Computed values

[ωB97M-V//ωB97X-D3(BJ)] gas-phase dissociation GaMe2(OCH2CF3)⁻ → GaMe2⁻ + OCH2CF3 (remark: not checked against measurements): ΔE of dissociation at 0 K = 3.61 eV
[ωB97M-V//ωB97X-D3(BJ)] the gas-phase dissociation Nb(NtBu)Cl2⁻ → NbCl2 + NtBu⁻ (remark: not checked against measurements; a ground state's spin is unsure): ΔE of dissociation at 0 K = 6.68 eV